Simulation summary

TaAu in P4/nmm, 4 + 4 superlattice / SCAN / formation energy: -0.1 eV/atom
Sr2Cr3As2O2 in I-4m2, at 4 GPa / HISS / calculated band gap: 0.0 eV
Ti₃N₄ in No. 166 / AM05 / lowest optical phonon at the zone centre (negative if imaginary): -47.81 cm⁻¹
MgLiCuSnS4 in I-4, +3% biaxial strain in the (001) plane, other dimensions held / GGA-PBEsol / lowest optical phonon at the zone centre (negative if imaginary): 84.01 cm⁻¹